Calculations on Zn6Te5S (space group Cm, #8) with rVV10 yield a theoretical band gap of 0.54 eV. Calculations on RbKBaSrI6 (space group R3, #146) with WC yield a hole mass (harmonic mean over directions) of 1.034 m_e. Calculations on InSbTe2 (space group P4/mmm, #123) with PBEsol yield a lowest optical phonon at the zone centre (negative if imaginary) of 37.56 cm⁻¹. With PBEsol, we obtain for Be5Se2Te3 (space group I-4m2, #119) a volume of 20.0 Å³/atom.